Simulation summary

a-InGaZnO4 functionalized with OH at 6.9 groups/nm², surface Ga atom (bonded to 4 O, and to O of the adsorbate; 2.3 Å below the adsorbate-free surface's top heavy atom) beside intact adsorbed MeOH, surface coverage 0.86 nm⁻²
functional: r2SCAN ΔSCF on r2SCAN+rVV10 geometries
remark: its lab check passed, but had no case like this; one small patch, and a learned potential made the glass; the surface is metastable, as it has a lower form; its calibration, in a metal, may not carry over; at best metastable, as a reacted form is lower
Ga 2p3/2 binding energy (referenced to the vacuum level of the adsorbate-free surface, calibrated to one measured line): 1122.27 eV

O-loss channel forming SiF(OH)⁻ in DEA to gaseous SiOF(OH)
functional: CCSD(T)//ωB97X-D3(BJ)
remark: not checked against measurements
thermochemical threshold at 0 K: 5.57 eV

wurtzite gallium(III) nitride (P6_3mc), phosphorus-vacancy pair (PN–VN), charge +3, atom: N with 4 Ga at 1.88 to 2.03 Å, 3.2 Å from the defect
functional: r2SCAN
ground-state q_Bader(N): -1.60 e
shift in the QTAIM atomic charge of N from its value in the defect-free crystal: 0.01 e

Co substituting for Si at the (110) twin boundary in MnP-type NiSi, 1.47 solute atoms per nm²
functional: LDA
local magnetic moment on the Co solute: 0.92 μ_B

polar orthorhombic (Pca21) ZrO2 with Bi on 6.25% of the cation sites and compensating vacancies on 1.56% of the O sites, stress-free, one quasi-random Zr30Bi2O63 cell, single domain, axis 1 the long one and 3 along the polarization as counted from fluorite
functional: r2SCAN
remark: not checked against measurements
elastic modulus C11: 319 GPa
elastic modulus C22: 352 GPa
elastic modulus C33: 355 GPa
elastic modulus C23: 120 GPa
elastic modulus C13: 96 GPa
elastic modulus C12: 122 GPa

Si–O bond cleavage in the silicon oxynitride cluster model SiF3-OSi(NH2)3 by F⁻ in aqueous solution, explicit solvation by 3 further H2O, 1 mol dm⁻³ etchant, by an associative mechanism
functional: ωB97M-V/C-PCM//B3LYP-D4
remark: this method missed its lab check
ΔG(isolated reactants → Si–O cleavage TS4) at 25 °C: 22.1 kJ/mol
G(product complex) − G(separated reactants) at 25 °C: -15.9 kJ/mol

one silver atom on an unsupported 1H-MoSe2 monolayer with a pair of selenium vacancies stacked directly above one another in the two faces
functional: rev-vdW-DF2 on r2SCAN+rVV10 geometries
remark: not checked against measurements
permeation barrier across the sheet, referenced to the landing site: 2.75 eV

MoO(CH3)Cl3_ads on molybdenum (321)
functional: rev-vdW-DF2
remark: some starts fell apart, so it may be short-lived
q_Bader(ads): -1.99 e
adsorption-induced work function change at a coverage of one adsorbate per 1.11 nm²: 0.25 eV
largest harmonic frequency of the adsorbed species: 3034 cm⁻¹

the reaction Ni(Cp)* + H* → Ni* + CpH* on Ni-terminated δ-Ni2Si(100) (axes b < a < c)
functional: harmonic transition-state theory on r2SCAN+rVV10//rev-vdW-DF2
remark: the same calculation in rev-vdW-DF2 missed its lab check on barriers; the saddle is only one stage's, and another may be higher; DFT didn't follow the whole path
200 °C forward rate constant per site at unit coverages, log10(k/s⁻¹): 6.1
300 °C forward rate constant per site at unit coverages, log10(k/s⁻¹): 7.2
400 °C forward rate constant per site at unit coverages, log10(k/s⁻¹): 8.0
lg(k_rev/s⁻¹) at 300 °C, site-normalised, unit coverages: 9.4

the gas-phase reaction Hf(CH3O)(MeCp)2(CH3) → Hf(CH3O)(MeCp)2 + CH3
functional: ωB97M-V//PBE0-D3(BJ)
remark: not checked against measurements
enthalpy of reaction at 298 K: 280.3 kJ/mol

ζ-niobia, fluorine replacing oxygen (FO), Wyckoff position 8f, coordinated by 2 Nb at 1.94 Å on average
functional: DD-RSH-CAM
remark: this method missed its lab check
ε(0/+) − E_v: 4.27 eV
E_c − ε(0/+): 0.70 eV

quartz (silicon dioxide) (P3_221), arsenic-boron pair (AsSi–BSi), lowest-energy configuration for each charge state
functional: r2SCAN
remark: the supercell may bias an open shell's anisotropy; not checked against measurements
change in formation energy per unit tensile biaxial strain in the (001) plane for charge state +1 with the Fermi level at the valence band maximum: 73 meV/%
strain derivative of the defect formation energy for uniaxial stress along [100] (tensile strain positive), charge state +1, E_F at the VBM, minimum over defect orientations: 22 meV/%
upper limit over orientations of the formation energy vs. tensile strain slope, uniaxial stress along [100], charge +1, Fermi energy at the valence band edge: 40 meV/%

the gas-phase ion-pair formation e⁻ + SiH2FI → SiH2I⁺ + F⁻ + e⁻
functional: r2SCAN-D4//ωB97X-D3(BJ)
remark: not checked against measurements
thermochemical threshold at 0 K: 10.74 eV

a Si dangling bond (backed by two Si and one Ge) near the interface of SiO2 on Si0.75Ge0.25(110) strained to Si, 0.9 Å into the Si0.75Ge0.25 from interface 2
functional: HISS
remark: one site in one model; the same calculation in HSE06 failed its lab check on Si and SiC
E(+1/0) − E_V, with E_V of Si0.75Ge0.25: 0.03 eV

surface-bound AlH2(acac) on Ir(111), acac: acetylacetonate
functional: RPBE//rev-vdW-DF2
remark: the same calculation in rev-vdW-DF2 missed its lab check; a bond is so stretched that an adsorbate may be little more than its pieces
binding energy to the surface (negative if bound): -2.73 eV
energy of formation from Al(s), CH4(g), H2O(g) and H2(g): 2.45 eV

amorphous Si3N4, surface groups: 4.3 NH2/nm² + 4.3 NH/nm², reaction [C5H7O2]* + HfCp2Cl2 → Cl* + [C5H7O2]Hf(C5H5)2Cl (HfCp2Cl2 = dichlorobis(cyclopentadienyl)hafnium) at a full inhibitor layer of acetylacetone (enol) (bound by Hacac + NH2* → C5H7O2* + NH3; 3.4 per nm²), 1.16 nm² surface unit cell
functional: optB88-vdW//r2SCAN+rVV10
remark: not checked against measurements; from a constrained structure, not a true saddle; its edge-sharing tetrahedra may be unusually reactive; one patch of a glass that a learned potential made; the slab has a lower form
TS energy relative to separated reactants: 4.73 eV
surface reaction barrier starting from the adsorbed state: 5.68 eV

gas-phase dissociative electron attachment e⁻ + TaO(OMe)3 → Ta(OMe)3⁻ + O
functional: r2SCAN-D4//ωB97X-D3(BJ)
remark: not checked against measurements
thermochemical threshold at 0 K: 8.43 eV

an O vacancy near the interface of amorphous Al2O3 on amorphous In3GaZn2O8, 5.1 Å into the amorphous Al2O3 from interface 2, total charge +1, reaction: H in the O vacancy → the vacancy + H on a nearby anion
functional: r2SCAN + harmonic transition-state theory
remark: one path at one site in one model; only H's modes are counted; no tunnelling; not checked against measurements
factor by which the forward reaction is faster with hydrogen than with deuterium at 125 °C: 1.9
factor by which the forward reaction is faster with hydrogen than with deuterium at 400 °C: 1.6
KIE (k_H/k_D) of the reverse reaction at 125 °C: 4.4
KIE (k_H/k_D) of the reverse reaction at 400 °C: 2.5

SrAu2 (Imma), r2SCAN-optimized geometry with lattice parameters a < b < c
functional: r2SCAN+SOC
mean Fermi velocity v_F: 8.45 ×10⁵ m/s

gas-phase reaction BiH2(SiH3) → BiH2 + SiH3
functional: PBE0-D3(BJ)
interatomic distance from bismuth to the silicon atom of the leaving ligand in the reactant: 2.657 Å
overall Wiberg-Mayer bond order between the leaving ligand and the rest of the complex: 1.01
relaxed force constant of the dissociating bond: 125 N/m
net Bader charge on the leaving group in the reactant: 0.01 e
electronic dissociation energy to unrelaxed fragments: 235 kJ/mol

HfF4(100) with a single HfF4 unit added, reaction Hf* + 4 F* + 2 HBr(g) → HfF2Br2(g) + 2 HF(g) at the added Hf atom (originally bonded to 6 F), surface unit cell of 1.52 nm²
functional: rev-vdW-DF2//r2SCAN+rVV10
remark: r2SCAN+rVV10 missed its lab check on which materials etch
net reaction energy per atom removed: 1.83 eV

CH3C(CH3)N adsorbed on CoSi(100) exposing both Co and Si atoms
functional: optB88-vdW//rev-vdW-DF2
remark: the same calculation in rev-vdW-DF2 missed its lab check
E_form (ref. CH4(g), NH3(g), H2(g)): 1.65 eV

gaseous LaH3⁺, doublet, rearranged, cation of: lanthanum trihydride
functional: ωB97X-D3(BJ)
Hirshfeld partial charge on lanthanum: 1.12 e
lowest H Hirshfeld atomic charge: -0.22 e
most positive H net atomic charge by Hirshfeld partitioning: 0.05 e
net Hirshfeld spin population at the La site: 0.91
lowest Hirshfeld spin population on a single H atom: 0.00
maximum Hirshfeld spin population on a single H atom: 0.04

unsupported 6-cation-layer HfO2 (110) slab cleaved from the tetragonal P42/nmc phase, Miller indices refer to a 3.6 × 3.6 × 5.2 Å cell, 2 O per 26 Å² cell on each surface replaced by 2 F each
functional: r2SCAN+rVV10
remark: not checked against measurements; it may have no barrier to the lower form; only metastable; the k-mesh can miss a band edge
ionization energy averaged over both surfaces: 7.99 eV
E_vac − E_CBM averaged over both faces: 2.91 eV
calculated electronic band gap (counting any surface states): 5.08 eV

5-layer stack of WSe2 in AbA BcB CbC BcB AbA stacking, bottom-up stacking notation, uppercase anions
functional: r2SCAN+rVV10
remark: not checked against measurements
CBM energy at 0.53 of the distance from Γ to K, referenced to the top-surface vacuum level: -3.796 eV
layer-resolved CBM weight (layer 1, numbered bottom to top): 9 %
layer-resolved CBM weight (layer 2, numbered bottom to top): 24 %
layer-resolved CBM weight (layer 3, numbered bottom to top): 34 %
layer-resolved CBM weight (layer 4, numbered bottom to top): 24 %
layer-resolved CBM weight (layer 5, numbered bottom to top): 9 %

GaEt3 adsorbed on bare InP(110), molecular adsorption, coverage 0.68 nm⁻²
functional: HSE06-D3//r2SCAN+rVV10
remark: the same calculation in r2SCAN+rVV10 missed its lab check
ΔE_ads (negative means binding): -1.71 eV

Al4Ca (I4/mmm), aluminum self-interstitial (Al_{i}), most favourable hollow-site position identified, excluding dumbbell configurations
functional: PBEsol + dilute-defect thermodynamics
remark: not checked against measurements
E_f^eff (300 °C, stoichiometric): 1.65 eV
effective formation energy at 300 °C with 0.2 at.% excess Al: 1.54 eV
effective formation energy at 300 °C with 0.2 at.% excess Ca: 2.16 eV

ruthenium–antimony neutral-atom pair in isolation, head-on impact, CM-frame energies, lowest electronic state obtained
functional: scalar-relativistic ωB97M-V
remark: not checked against measurements
r_min at 1000 eV: 0.709 Å
r_min at 3000 eV: 0.511 Å

2H-MoS2 (P63/mmc), Ag on Mo's site
functional: HSE06
remark: a further charge may be stable
maximum stable charge state: 0.00 e

porous organosilicate glass (SiCOH) with a CH3:Si ratio of 2:3 (Si27C18O45H54 model), reaction Si-O + NH3 → Si-NH2 + H-O of one molecule with one Si-O bond, one bond chosen for a low TS, 1.64 Å long, coordination 3 O + 1 C at the attacked Si and 2 Si at the leaving O, angle at that O 128°
functional: PBE0-D3(BJ) on r2SCAN+rVV10 geometries
remark: barely checked against measurements; the glass is a bond-switching model; probably about 0.2 eV too low, to judge by coupled cluster on molecules
relative TS energy ΔE_TS (w.r.t. the gas-phase reactant and guest-free glass): 0.99 eV
E_a (from the molecule's lowest state next to the bond): 1.07 eV

reaction SiF* + H* → HF* + Si* on Si-terminated C49-TiSi2(021) (axes a < c < b)
functional: RPBE//rev-vdW-DF2
activation energy relative to the separately adsorbed reactants: 2.19 eV

the reaction SiH2I2* → SiHI2* + H* on Si-terminated CoSi2(111) precovered with 16.1 Si per nm², 1.12 nm² cell
functional: RPBE//rev-vdW-DF2
remark: the reactant is unbound in this method, so this means little
E_a from the adsorbed reactant: 0.59 eV